Simulation summary

Cs2PdF6 [Fm-3m] by PET-OMAD-S (machine-learned potential) (remark: without LO-TO splitting) -> highest-frequency Γ mode without LO–TO splitting 578 cm^-1
Lu2 N4 O3 Si3 [P4̄2₁m, no. 113] by PBE (remark: without LO-TO splitting) -> highest-frequency Γ mode without LO–TO splitting 1044 cm^-1